With DFT-r2SCAN, we obtain for Pd6GaSn (P4/mmm) a shortest Pd–Ga distance of 2.74 Å, a NN Pd–Pd separation of 2.74 Å and a shortest Pd–Sn distance of 2.80 Å.
With DFT-r2SCAN, we obtain for BaEuCu2Te2F2 (P4mm) an electron occupation of the 3d subshell per copper atom of 9.8, an occupied Cu 3d band centre relative to the VBM of -3.13 eV, an electron occupation of the 5s subshell per tellurium atom of 1.7, an occupied Te 5s band centre relative to the VBM of -12.43 eV, an electron occupation of the 5p subshell per tellurium atom of 4.9 and an occupied Te 5p band centre relative to the VBM of -4.00 eV.